First-principles data

Compound & System & Theory & Remark & In 1s binding energy shift in the initial-state approximation, relative to the In mean in the pristine film [eV] & Initial-state indium 1s core-electron binding energy minus that of the same atom without the defect [eV] \\
\hline
amorphous InGaZnO$_4$ generated with a cooling rate of 270 K/ps & In atom (bonded to 5 O; 3.90 Å from the defect) at an O vacancy holding one H (charge +1; as H on metal; the missing O was bonded to 1 In and 2 Ga; nearest metals Ga at 1.8 Å, Ga at 2.0 Å, In at 2.5 Å, In at 3.2 Å and Zn at 3.2 Å) & r2SCAN meta-GGA & not checked against measurements; a learned potential made the glass; includes a lasting rearrangement of the glass; without the cell's charged background, about 0.2 eV higher per unit of positive charge; with the core hole its sign may differ & 0.38 & 0.48 \\